DFT results

Task: estimate the SevenNet-l3i5 (machine-learned potential) result for rhombohedral Mo$_{2}$TiB$_{6}$ (No. 166).
Answer: min. optical phonon freq. at Γ (imag. as negative) 83.76 cm-1

Q: What does PET-OMat-S (machine-learned potential) give for orthorhombic AuIn$_{2}$Ag (No. 65)?
A: The min. optical phonon freq. at Γ (imag. as negative) is -44.49 cm-1.

Task: estimate the revPBE+D3 result for w-boron nitride (+2.4% biaxial strain in the (0001) plane).
Answer: min. optical phonon freq. at Γ (imag. as negative) 485.1 cm-1

Task: estimate the MACE-MPA-0 (machine-learned potential) result for orthorhombic ordered Ge$_{0.5}$Si$_{0.5}$O$_{2}$ (No. 20) (-1% biaxial strain in the (010) plane).
Answer: min. optical phonon freq. at Γ (imag. as negative) 52.58 cm-1